With rev-vdW-DF2, we obtain for PtF4 adsorbed on Si-terminated PtSi(011) (axes b < a < c) with 12.7 Pt per nm² adsorbed beforehand (1.58 nm² cell) (remark: this method missed its lab check on clean surfaces; the surface itself rearranges; the layer rearranges into a lower form than its reference; an adsorbed state may be short-lived; the layer is metastable) an adsorption energy, with more negative values meaning stronger binding of -3.81 eV and a change in adsorption energy relative to the clean surface (positive = weaker binding) of 1.72 eV.

With ωB97M-V//r2SCAN+rVV10, we obtain for RuCp2 adsorbed on InP(100)-(2×2), ending in P dimers with one H each (coverage 0.72 per nm², intact) (remark: not checked against measurements) an Ead (negative values indicate attraction to the surface) of -0.77 eV.

Calculations on Si2H6 on the bare (10-10) surface of wurtzite ZnO (coverage 0.75 per nm², intact) with rev-vdW-DF2//r2SCAN+rVV10 (remark: not checked against measurements; at best metastable, as a reacted form is lower in r2SCAN+rVV10) yield an Ead (negative values indicate attraction to the surface) of -0.67 eV.

Calculations on HfCp(NMe2)3 adsorbed on Ge(100)-(2×1), with one OH and one H on each dimer, and every OH on the same side of the row (coverage 0.78 per nm², intact) with r2SCAN+rVV10 (remark: not checked against measurements; partly dissociated, with a bond stretched by over 18%; at best metastable, as a reacted form is lower in r2SCAN+rVV10) yield an Ead (negative values indicate attraction to the surface) of -1.04 eV.

Calculations on PF3 adsorbed on the mixed aluminum/rhodium-terminated (110) face of RhAl already covered with 4.0 Al(CH3) species per square nanometer (1.01 nm² cell) with optB88-vdW//rev-vdW-DF2 (remark: the same calculation in rev-vdW-DF2 missed its lab check on clean surfaces) yield an adsorption energy, with more negative values meaning stronger binding of -1.76 eV and a change in adsorption energy relative to the clean surface (positive = weaker binding) of -0.06 eV.

With RPBE-D3//r2SCAN+rVV10, we obtain for hexafluoroacetylacetone (enol) adsorbed on Si(111), with one CH3 on each top Si atom (coverage 0.87 per nm², intact) (remark: not checked against measurements) an Ead (negative values indicate attraction to the surface) of -0.34 eV.

Calculations on H2 on the (111) surface of rhodium precovered with 4.0 CHC species per nm² (1.01 nm² cell) with rev-vdW-DF2 (remark: this method missed its lab check on clean surfaces; the surface itself rearranges; an adsorbed state may be short-lived) yield an adsorption energy, with more negative values meaning stronger binding of -0.29 eV.

Calculations on H2 on the (211) surface of iridium precovered with 1.8 CH2CHCH2 species per nm² (1.09 nm² cell) with rev-vdW-DF2 (remark: this method missed its lab check on clean surfaces; it may split as it lands) yield an adsorption energy, with more negative values meaning stronger binding of -0.09 eV.

With r2SCAN+rVV10, we obtain for ZnEt2 adsorbed on GaN(10-10), with one NH2 on each top Ga and one H on each top N (coverage 1.01 per nm², intact) (remark: not checked against measurements) an Ead (negative values indicate attraction to the surface) of -0.88 eV.

With optB88-vdW//rev-vdW-DF2, we obtain for Ru(chd)(CO)3 adsorbed on Ru(10-15) (chd: 1,3-cyclohexadiene) (remark: the same calculation in rev-vdW-DF2 missed its lab check; some starts fell apart, so it may be short-lived) an adsorption energy, with more negative values meaning stronger binding of -4.28 eV and a formation energy (reference phases: Ru(s), CH4(g), H2O(g), H2(g)) of 7.41 eV.

Calculations on Al(C2H5)3 coadsorbed with a pre-existing acetylacetonate adlayer (2.4 acac per nm²) on an Al/Ni-terminated NiAl(110) slab (1.64 nm² cell, acac: acetylacetonate) with optB88-vdW//rev-vdW-DF2 (remark: the same calculation in rev-vdW-DF2 missed its lab check on clean surfaces) yield an adsorption energy, with more negative values meaning stronger binding of -0.75 eV.

With rev-vdW-DF2, we obtain for aniline adsorbed on TiN(111), with a full layer of F in the places of the next N (coverage 1.08 per nm², intact) (remark: not checked against measurements; an idealized termination) an Ead (negative values indicate attraction to the surface) of -0.45 eV.

Calculations on TiBr4 adsorbed on Al-terminated γ-TiAl(110) precovered with 6.6 C2H5 per nm² (1.37 nm² cell) with optB88-vdW//rev-vdW-DF2 (remark: the same calculation in rev-vdW-DF2 missed its lab check on clean surfaces; the surface itself rearranges; the program warned about an electronic state; may include a further rebuilding of the surface) yield an adsorption energy, with more negative values meaning stronger binding of -0.79 eV.

Calculations on PH3 adsorbed on fluorinated monoclinic ZrO2(001), with 7.5 bridging F per nm² (coverage 0.93 per nm², intact) with ωB97M-V//r2SCAN+rVV10 (remark: not checked against measurements) yield an Ead (negative values indicate attraction to the surface) of -0.79 eV.

Calculations on iPrOH adsorbed on fluorinated rutile SnO2(110), with 4.7 terminal F and 4.7 bridging F per nm² (coverage 0.78 per nm², intact) with rev-vdW-DF2//r2SCAN+rVV10 (remark: not checked against measurements; depends on the slab's thickness) yield an Ead (negative values indicate attraction to the surface) of -0.80 eV.

Calculations on AsH3 adsorbed on hydroxylated bixbyite Y2O3(111), with 3.1 bridging OH per nm² (coverage 0.52 per nm², intact) with RPBE-D3//r2SCAN+rVV10 (remark: not checked against measurements) yield an Ead (negative values indicate attraction to the surface) of -0.41 eV.

Calculations on MoO2F2 on Al-precovered Mo(110) (14.3 Al/nm²) (1.12 nm² cell) with rev-vdW-DF2 (remark: this method missed its lab check on clean surfaces; an adsorbed state may be short-lived; it may split as it lands) yield an adsorption energy, with more negative values meaning stronger binding of -3.26 eV and a change in adsorption energy relative to the clean surface (positive = weaker binding) of 0.80 eV.

Calculations on Al(CH3)3* on Al/Ru-terminated RuAl(110) with optB88-vdW//rev-vdW-DF2 (remark: the same calculation in rev-vdW-DF2 missed its lab check) yield an adsorption energy, with more negative values meaning stronger binding of -1.77 eV and an E_form (ref. Al(s), CH4(g), H2(g)) of 0.05 eV.

Calculations on Ti(CH3CH(CH3)O)4 adsorbed on Si-terminated C54-TiSi2(111) precovered with 2.8 CH3CH(CH3)O per nm² (1.82 nm² cell) with optB88-vdW//rev-vdW-DF2 (remark: the same calculation in rev-vdW-DF2 missed its lab check on clean surfaces; the surface itself rearranges; the search may have missed a lower arrangement of the layer) yield an adsorption energy, with more negative values meaning stronger binding of -1.40 eV.

With ωB97M-V//r2SCAN+rVV10, we obtain for the CF2/anatase TiO2(001) adsorption system with a bare substrate (coverage 0.78 per nm², intact) (remark: not checked against measurements; the real surface's reconstruction is left out; the surface is metastable, as it has a lower form; at best metastable, as a reacted form is lower in r2SCAN+rVV10; a bond of the surface opens) an Ead (negative values indicate attraction to the surface) of -2.66 eV.

Calculations on acetic acid adsorbed on α-cristobalite SiO2(101) with 4.9 OCH3 per nm² (coverage 0.61 per nm², intact) with HSE06-D3//r2SCAN+rVV10 (remark: not checked against measurements; distant slab atoms move, so it may depend on the cell's size) yield an Ead (negative values indicate attraction to the surface) of -0.53 eV.

With rev-vdW-DF2, we obtain for CoCp2 adsorbed on Co/Si-terminated CoSi(100) precovered with 2.6 N(CH3)2 per nm² (1.56 nm² cell) (remark: this method missed its lab check on clean surfaces) an adsorption energy, with more negative values meaning stronger binding of -1.00 eV and a change in adsorption energy relative to the clean surface (positive = weaker binding) of 0.40 eV.

Calculations on Cu(hfac)(cod) adsorbed on Al-terminated θ-CuAl2(001) precovered with 1.6 CH3CH(CH2)CH3 per nm² (1.83 nm² cell, cod: 1,5-cyclooctadiene, hfac: hexafluoroacetylacetonate) with optB88-vdW//rev-vdW-DF2 (remark: the same calculation in rev-vdW-DF2 missed its lab check on clean surfaces; the surface itself rearranges; an adsorbed state may be short-lived; it may split as it lands; the layer has a lower arrangement that the search missed) yield an adsorption energy, with more negative values meaning stronger binding of -3.89 eV.

With RPBE//rev-vdW-DF2, we obtain for SiH3Cl on the Si-terminated CoSi2(111) surface bearing 1.3 N,N′-diisopropylacetamidinate ligands per nm² (1.49 nm² cell, iPr-amd: N,N'-diisopropylacetamidinate) (remark: the same calculation in rev-vdW-DF2 missed its lab check on clean surfaces) an adsorption energy, with more negative values meaning stronger binding of 0.43 eV.